Computed values

At the PET-OMAD-S (machine-learned potential) level, orthorhombic HgZnSe$_2$ (mercury zinc selenide) (space group Pmn2$_1$) shows a volume of 25.3 Å³ per atom. At the rVV10 level, V2FeNi9 (space group Immm) shows a net moment of 0.29 μB per atom. At the hybrid DFT (HSE06) level, tetragonal CuZr$_2$As$_3$ (copper zirconium arsenide) (space group P-4m2) shows a volume of 18.3 Å³ per atom. At the WC level, ScZrNi4Al2 (space group P-6m2) shows a density of states within about 0.2 eV of the Fermi level of 0.745 states/eV per atom. According to DFT (r2SCAN), InAlPAs (space group P3m1) (-1.5% uniaxial strain along [1-100]) has a calculated smallest direct gap of 1.664 eV. At the hybrid DFT (HSE06) level, ZrPd6In (space group P4/mmm) shows a density of states within about 0.2 eV of the Fermi level of 0.162 states/eV per atom. According to MACE-MPA-0 (machine-learned potential), PdAlO2 (space group R-3m) has a highest zone-centre vibration of the computed cell of 568.6 cm⁻¹. At the DFT (r2SCAN) level, V2WMo (space group Fm-3m) (on the lattice of Ta2WMo) (remark: without LO-TO splitting) shows a top optical phonon of 218 cm⁻¹. According to PET-OMat-S (machine-learned potential), MgCd3Zn3S7 (space group R3m) has a volume of 23.1 Å³ per atom. According to WC, tetragonal As$_2$In$_4$PSb (space group I-42m) has an energy of formation of -0.17 eV per atom. At the hybrid DFT (HSE06) level, hexagonal intermetallic LaIr$_3$Pt$_2$ (space group P6/mmm) shows a bulk modulus of 230 GPa. According to hybrid DFT (HSE06), monoclinic RbAgF$_5$ (rubidium silver fluoride) (space group C2/m) (remark: doubtful: it relaxed to a cell whose proportions differ from the given one's by over 8%) has a density of states within about 0.2 eV of the Fermi level of 0.060 states/eV per atom.